Simulation summary

Compound, Space group, Case, Theory, Density of states within about 0.4 eV of the Fermi level [states/eV per atom]
Ti8CN3, P-4m2, "neutral N vacancy (site 2 of 2), 24-atom cell", mBEEF, 0.668
TaW3GeSi7, "P4mm, no. 99", -, rev-vdW-DF2, 0.236
Ba2Au6Ge3, P31m, -, TM, 0.427
W2N3, P63/mmc, "F substituting for N (6-fold site), 4.17% F", optB88-vdW, 0.376
ZrMoN2, "P-6m2, no. 187", "N-site S (next to 3 Mo and 2 Zr), sublattice concentration 1/16", r2SCAN meta-GGA, 0.433
Hf4CuZn3, P4/mmm, "neutral Zn vacancy (site 2 of 2), 32-atom cell", r2SCAN meta-GGA, 0.760
Nb2TaVGe4Sb4, I4mm, -, LAK, 0.242
W3MoCu2Al10, P4/mmm, "neutral W vacancy (next to 8 Al and 4 Cu), 32-atom cell", GGA-PBEsol, 0.258